Relaxed structures from a DFT study of Ru substituting for Cu at the coincidence interface of Al-terminated θ-CuAl2(001) with N-terminated WC-type TaN(0001)

They can include metastable forms and reference structures, such as a clean host or a free molecule. Learned potentials proposed many of the starting structures, and made any amorphous part.

A slab (Al70Cu34N60RuTa45), relaxed in r2SCAN with the first 48 atoms held:
210
Lattice="6.0007 6.0007 0 -12.0015 6.0007 0 0 0 35.67" pbc="T T F"
Ta 0.441 1.294 13.439
Ta 2.414 3.296 13.401
Ta -6.003 5.741 13.444
Ta -8.792 6.501 13.379
Ta -3.972 7.672 13.428
Ta -4.737 10.483 13.443
Ta -2.379 2.1 13.466
Ta -5.167 2.895 13.484
Ta -0.363 4.107 13.478
Ta -3.17 4.881 13.535
Ta 4.445 5.267 13.467
Ta 1.62 6.073 13.479
Ta -1.151 6.881 13.515
Ta -6.811 8.509 13.485
Ta -2.006 9.705 13.464
N 0.851 2.896 14.829
N -1.916 3.66 14.823
N -4.884 4.519 14.79
N -7.643 5.353 14.808
N 0.045 5.705 14.819
N -10.351 6.089 14.806
N -2.757 6.54 14.824
N -5.588 7.357 14.766
N 2.057 7.645 14.844
N -8.462 8.091 14.787
N -3.585 9.213 14.848
N -1.157 0.886 14.882
N 2.834 4.846 14.869
N -6.291 10.122 14.871
N -0.752 8.518 15.038
Al -6.489 4.3 15.822
Al -5.239 8.851 15.843
Al -0.708 2.571 15.868
Al 3.184 6.413 15.864
Al -8.789 6.513 15.942
Al -2.411 8.03 15.896
Al -5.866 11.696 15.854
Al 2.431 3.262 15.98
Cu -4.394 6.072 15.993
Al 0.871 7.958 16.275
Cu -2.256 4.601 16.615
Al 0.235 5.35 16.665
Al -6.303 6.619 17.544
Al -4.516 4.263 17.617
Cu -1.063 0.654 17.703
Cu -2.762 2.56 17.84
Cu -3.429 9.233 17.809
Cu -8.434 8.206 17.868
N -1.25 0.968 6.515
N 0.751 2.969 6.51
N -2.046 3.766 6.535
N -4.841 4.563 6.535
N 2.753 4.971 6.513
N -7.643 5.362 6.508
N -0.045 5.766 6.534
N -10.449 6.167 6.499
N -2.842 6.562 6.536
N -5.645 7.365 6.512
N 1.956 7.767 6.533
N -8.447 8.169 6.498
N -0.841 8.562 6.533
N -3.644 9.365 6.512
N -6.45 10.17 6.506
Ta 0.403 1.315 7.564
Ta -2.394 2.114 7.592
Ta -5.192 2.912 7.6
Ta 2.405 3.317 7.561
Ta -0.393 4.114 7.589
Ta -3.191 4.912 7.605
Ta 4.405 5.317 7.573
Ta -5.994 5.714 7.578
Ta 1.607 6.115 7.591
Ta -8.796 6.516 7.553
Ta -1.191 6.912 7.602
Ta -3.994 7.715 7.578
Ta -6.795 8.516 7.566
Ta -1.993 9.714 7.578
Ta -4.796 10.515 7.564
N -1.177 0.893 9.141
N 0.822 2.896 9.135
N 2.827 4.899 9.139
N -7.568 5.285 9.136
N -10.377 6.09 9.124
N -5.571 7.291 9.14
N -8.372 8.095 9.124
N -3.567 9.287 9.14
N -6.373 10.092 9.134
N -1.975 3.694 9.162
N -4.768 4.488 9.163
N 0.027 5.695 9.161
N -2.766 6.486 9.165
N 2.027 7.694 9.161
N -0.768 8.487 9.162
Ta 0.423 1.292 10.541
Ta 2.426 3.294 10.535
Ta -8.775 6.49 10.524
Ta -6.774 8.494 10.546
Ta -4.773 10.489 10.542
Ta -2.374 2.093 10.57
Ta -5.172 2.892 10.581
Ta -0.375 4.093 10.568
Ta -3.172 4.889 10.588
Ta 4.429 5.293 10.554
Ta -5.972 5.692 10.555
Ta 1.628 6.094 10.569
Ta -1.17 6.891 10.585
Ta -3.97 7.686 10.554
Ta -1.968 9.687 10.557
N -1.175 0.89 11.993
N 0.82 2.891 11.978
N -1.98 3.698 12.025
N -4.779 4.498 12.026
N 2.835 4.899 11.992
N -7.58 5.293 11.98
N 0.025 5.701 12.018
N -10.387 6.095 11.968
N -2.763 6.479 12.026
N -5.59 7.309 11.982
N 2.022 7.699 12.018
N -8.379 8.102 11.964
N -0.774 8.499 12.023
N -3.571 9.291 11.986
N -6.373 10.095 11.996
Cu -10.681 7.264 17.722
Cu 2.154 6.402 18.075
Cu -0.39 3.381 18.163
Cu -6.937 3.848 18.227
Cu -6.054 9.087 18.198
Cu -3.801 6.675 18.257
Al -8.796 5.523 18.522
Al 3.875 4.612 18.867
Al -2.341 4.722 19.229
Al -1.692 7.626 19.225
Al -5.505 11.427 19.34
Al 0.291 5.629 19.518
Al 1.736 2.932 19.594
Al -4.442 2.511 19.703
Al -1.511 1.476 19.802
Al -5.59 5.411 19.821
Al -7.325 7.425 19.91
Al -4.346 8.588 19.935
Cu -0.531 3.558 20.625
Cu 2.423 6.326 20.573
Cu -9.6 6.599 20.578
Cu -6.557 3.331 20.703
Cu -3.512 6.375 20.726
Cu -6.497 9.537 20.688
Al 0.415 1.459 21.84
Al -7.626 5.413 21.823
Al 4.452 5.471 21.779
Al -2.673 2.569 21.893
Al 1.493 4.424 21.939
Al -1.495 5.517 21.903
Al 0.398 7.366 21.946
Al -4.466 10.439 21.929
Al -4.546 4.354 22.032
Al -5.65 7.343 22.008
Al -2.539 8.407 21.979
Al -8.647 8.536 22.026
Cu -0.557 3.477 23.035
Cu -3.514 6.425 23.14
Cu 2.436 6.449 23.082
Cu -6.597 3.387 23.163
Cu -9.622 6.437 23.183
Cu -6.563 9.476 23.19
Al -5.873 11.699 23.968
Al -1.692 1.631 24.092
Al -8.622 4.368 24.181
Al 3.37 4.374 24.234
Al 0.469 5.398 24.171
Al -4.525 8.453 24.168
Al -4.624 2.446 24.323
Al -2.584 4.423 24.257
Al -5.694 5.516 24.267
Al -7.619 7.44 24.289
Al 1.437 2.439 24.378
Al -1.507 7.275 24.663
Cu -6.751 3.421 25.613
Cu -0.522 3.482 25.608
Cu -3.697 6.467 25.555
Al -10.054 5.877 25.909
Al 2.524 6.446 25.886
Al -6.234 9.867 25.88
Cu -2.865 2.792 26.106
Cu -5.886 7.437 26.24
Al -0.747 0.91 26.329
Cu 1.928 4.173 26.329
Al -7.483 5.603 26.502
Cu 0.101 5.88 26.47
Cu -8.286 8.401 26.534
Al -4.796 4.505 26.563
Al -3.56 9.159 26.592
Cu 1.303 1.949 26.94
Al -2.169 5 27.12
Ru -1.851 7.536 27.209
Cu 1.028 8.031 27.276
Al 4.244 5.002 27.873
Al -3.99 6.759 28.108
Al -0.054 3.728 28.164
Al -6.793 3.426 28.256
Al -2.55 1.867 28.442
Al -9.078 6.497 28.512
Al -6.643 8.465 28.488
Al -5.077 10.619 28.463
Al 1.803 5.698 28.61
Al 2.569 3.107 28.798
Al 0.031 1.094 28.923
Al -0.622 6.423 28.936
Al -4.138 3.996 29.047
Al -6.296 5.853 28.99
